{"compound": "GaPO4", "space_group": "I-4", "method": "MS0", "median optical excitation energy [eV]": 12.91}
{"compound": "U2CuAuSn2", "space_group": "P-6m2", "system": "1 + 1 superlattice", "method": "PBEsol", "magnetization M [μ_B/atom]": 0.85}
{"compound": "CoCuF4", "space_group": "P-421m", "system": "2 + 2 superlattice", "method": "r2SCAN", "ΔE_f [eV atom⁻¹]": -2.05}
{"compound": "TaVCo2Ni2Si6", "space_group": "Pm", "system": "2 + 2 superlattice", "method": "mBEEF", "remark": "doubtful: it includes the strain energy of another functional's geometry", "ΔE_f [eV atom⁻¹]": -0.39}